[r2SCAN, against HSE06's band edges] Pb8Zr5Ti3O24 (space group Pm), Ni on Zr's site: acceptor level above the VBM = 0.69 eV, depth of the defect's deepest level from the nearer band edge = 1.17 eV, defect emission peak energy = 1.35 eV, classical capture barrier = 0.42 eV
[r2SCAN+rVV10] cesium lead telluride (Cs2Pb2Te3) (space group C2/c), (021) facet (remark: perhaps lowered by a distortion): surface energy σ = 0.27 J m-2